{"compound": "monoclinic Cd4Sr2CaBa", "space_group": "No. 6", "method": "r2SCAN+SOC", "N(E) within ~0.4 eV of EF [states/eV per atom]": 0.811}
{"compound": "tetragonal Ni9VSc2", "space_group": "No. 123", "system": "Cr replacing vanadium (Cr_V), 1 in 4", "method": "DFT-PBEsol", "N(E) within ~0.4 eV of EF [states/eV per atom]": 0.744}